Simulation summary

r²SCAN+rVV10 with HSE06 band edges predicts that tetragonal TaNi₂(001) on top of cubic MgO(100) (remark: this method failed a lab check: a barrier's change between two metals on one substrate) has a Schottky barrier to the conduction band of 3.20 eV and a Schottky barrier to the valence band of 3.49 eV. r²SCAN with HSE06 band edges gives Ni3Si on InAlAs2(001) (remark: this method failed its lab check) a Schottky barrier to the conduction band of 0.54 eV and a Schottky barrier to the valence band of 0.82 eV. HSE06 + spin-orbit coupling gives a GaAs/AlₓGa₁₋ₓAs (x = 0.9375) heterostructure on a (001) GaAs substrate a conduction band discontinuity ΔE_c (positive if higher in Al₀.₉₃₇₅Ga₀.₀₆₂₅As) of 0.118 eV, a valence band discontinuity ΔE_v (positive if higher in GaAs) of 0.546 eV, a calculated band gap E_g of GaAs of 1.304 eV and a calculated band gap E_g of Al₀.₉₃₇₅Ga₀.₀₆₂₅As of 1.968 eV. r²SCAN+rVV10 predicts that tetragonal HfO₂(101) on cubic InSb(110) has an ideal work of separation (W_sep) of 0.52 J m⁻², a minimum distance across the interface d_min of 2.27 angstrom and a dipole potential step across the interface of -0.26 eV. DFT (r2SCAN) gives Ir3Ru on amorphous ZrO2 (remark: a learned potential made the glass; this method failed a lab check: effective work function on HfO₂) an effective work function (EWF) of 4.730 eV. r²SCAN+rVV10 with HSE06 band edges gives the orthorhombic BiF₃(100)/orthorhombic GaO₂H(100) heterojunction a valence band discontinuity ΔE_v (positive if higher in BiF₃) of -0.41 eV. r²SCAN+rVV10 with HSE06 band edges gives a vertical TeO₂/MgAl₂Se₄ heterostructure of monolayers (remark: this method failed a lab check: barrier for holes) a valence band discontinuity ΔE_v (positive if higher in MgAl₂Se₄) of 1.231 eV. r²SCAN+rVV10 with HSE06 band edges predicts that P-3m1 CaZn2P2(0001) on P21/m In6S7(101) has a valence band discontinuity ΔE_v (positive if higher in CaZn₂P₂) of 0.37 eV and a conduction band discontinuity ΔE_c (positive if higher in CaZn₂P₂) of 1.16 eV. r²SCAN+rVV10 with HSE06 band edges predicts that a vertical WTe₂/MoₓW₁₋ₓSe₂ (x = 0.25) heterostructure of monolayers (remark: this method failed a lab check: barrier for holes) has a valence band discontinuity ΔE_v (positive if higher in Mo₀.₂₅W₀.₇₅Se₂) of -0.610 eV. DFT (r2SCAN) predicts that a PtBi₂ contact on CdZnTe₂(110) has an interfacial energy of 0.78 J m⁻². r²SCAN+rVV10 predicts that cubic RuS₂(100) on cubic C(100) has a minimum distance across the interface d_min of 1.63 angstrom. HSE06 + spin-orbit coupling predicts that a MgSe₁₋ₓTeₓ (x = 0.9375)/CdS₁₋ₓTeₓ (x = 0.9375) heterostructure on a (001) MgTe substrate has a conduction band discontinuity ΔE_c (positive if higher in CdS₀.₀₆₂₅Te₀.₉₃₇₅) of -1.009 eV, a valence band discontinuity ΔE_v (positive if higher in MgSe₀.₀₆₂₅Te₀.₉₃₇₅) of -0.696 eV, a calculated band gap E_g of MgSe₀.₀₆₂₅Te₀.₉₃₇₅ of 2.895 eV and a calculated band gap E_g of CdS₀.₀₆₂₅Te₀.₉₃₇₅ of 1.189 eV. r²SCAN+rVV10 gives orthorhombic Ga(111) on monoclinic As₂Se₃(010) (remark: this method failed a lab check: work of separation) an ideal work of separation (W_sep) of 0.65 J m⁻². r²SCAN+rVV10 with HSE06 band edges predicts that the tetragonal BaS₃(100)/tetragonal Cu₂S(102) heterojunction has a valence band discontinuity ΔE_v (positive if higher in BaS₃) of -0.80 eV and a conduction band discontinuity ΔE_c (positive if higher in BaS₃) of 0.33 eV. r²SCAN+rVV10 predicts that the NiGe(011)–TiN(001) interface has a separation work of 1.37 J m⁻², an effective work of adhesion min(W_sep, 2γ_metal) of 1.37 J m⁻², a contact angle (CA) of 103 degrees and an interlayer distance at the interface of 2.11 angstrom. r²SCAN+rVV10 predicts that Ag(111) on N-ended TaN(11−21) (ε-TaN structure) has a separation work of 1.69 J m⁻², an effective work of adhesion min(W_sep, 2γ_metal) of 1.69 J m⁻², a contact angle (CA) of 69 degrees and an interlayer distance at the interface of 1.95 angstrom. DFT (r2SCAN) predicts that the GaN–a-B₀.₉Ti₀.₁O₁.₅₅ interface (remark: a learned potential made the glass) has a mass density of the insulator of 1.670 g/cc and an insulator ε_∞ of 2.120. r²SCAN+rVV10 gives I-42d CuAlSe2(101) on P63/mmc BaAgSb(10-10) an ideal work of separation (W_sep) of 0.55 J m⁻², a minimum distance across the interface d_min of 2.54 angstrom and a dipole potential step across the interface of 0.51 eV. r²SCAN with HSE06 band edges predicts that Ti5Si3 on Si(001), with segregated C (remark: this method failed its lab check) has a Schottky barrier to the conduction band of 0.30 eV and a Schottky barrier to the valence band of 0.82 eV. r²SCAN+rVV10 predicts that the zinc blende-structured SiC(110)–Pt(111) interface (remark: this method failed its lab check) has a separation work of 4.19 J m⁻², an effective work of adhesion min(W_sep, 2γ_metal) of 4.19 J m⁻² and a contact angle (CA) of 5 degrees. r²SCAN+rVV10 predicts that cubic Pd₃Sn(111) on orthorhombic LaGaO₃(110) (remark: this method failed a lab check: work of separation) has an ideal work of separation (W_sep) of 0.97 J m⁻². r²SCAN+rVV10 with HSE06 band edges gives the hexagonal NaO(101̄0)/cubic GaSb(110) heterojunction a valence band discontinuity ΔE_v (positive if higher in NaO) of -2.51 eV and a conduction band discontinuity ΔE_c (positive if higher in NaO) of 0.85 eV. r²SCAN+rVV10 with dielectric-dependent hybrid r²SCAN band edges predicts that the cubic InAs(110)/cubic CuI(110) heterojunction (remark: not checked against measurements) has a valence band discontinuity ΔE_v (positive if higher in InAs) of 0.44 eV and a conduction band discontinuity ΔE_c (positive if higher in InAs) of -2.21 eV. dielectric-dependent PBE0 predicts that the GaN–a-Sc₀.₈Ta₀.₂O₁.₇ interface (remark: a learned potential made the glass) has a calculated gate dielectric bandgap of 5.776 eV.